With PBE, we obtain for a (010) slab of orthorhombic Mo$_{2}$C (dimolybdenum carbide) [Pbcn] (9.1 Å slab) a D(E) averaged from about 0.2 eV below to about 0.2 eV above E$_{F}$ of 0.712 states/eV per atom.

Calculations on a (11$\bar{2}$0) slab of trigonal PtSeTe [P3m1] (5.9 Å slab) with r2SCAN yield a D(E) averaged from about 0.2 eV below to about 0.2 eV above E$_{F}$ of 0.301 states/eV per atom.

Calculations on a (0001) slab of gray antimony (Sb) (11.0 Å slab) with LDA (remark: doubtful: the k-mesh, or the interpolation on it, may be too coarse) yield a D(E) averaged from about 0.2 eV below to about 0.2 eV above E$_{F}$ of 0.077 states/eV per atom.

With PBEsol, we obtain for hexagonal AuZnGa [P$\bar{6}$2m] (remark: doubtful) a D(E) averaged from about 0.2 eV below to about 0.2 eV above E$_{F}$ of 0.264 states/eV per atom.

With PBEsol, we obtain for a (100) slab of orthorhombic HfPtSi$_{2}$ [Pmn2$_{1}$] (6.2 Å slab) a D(E) averaged from about 0.2 eV below to about 0.2 eV above E$_{F}$ of 0.446 states/eV per atom.

With r2SCAN, we obtain for a (10$\bar{1}$0) slab of hexagonal ScCuSi [P$\bar{6}$2m] (16.4 Å slab) a D(E) averaged from about 0.2 eV below to about 0.2 eV above E$_{F}$ of 0.250 states/eV per atom.

Calculations on a (110) slab of orthorhombic TiSiGe [F222] (4.2 Å slab) with PBEsol (remark: doubtful) yield a D(E) averaged from about 0.2 eV below to about 0.2 eV above E$_{F}$ of 0.454 states/eV per atom.

With r2SCAN+rVV10, we obtain for a (110) slab of fcc cobalt (5.0 Å slab) a D(E) averaged from about 0.2 eV below to about 0.2 eV above E$_{F}$ of 1.045 states/eV per atom, a spin polarization near the Fermi level of -71.39 % and a largest single-site spin moment (m$_{max}$) of 2.064 μ_B.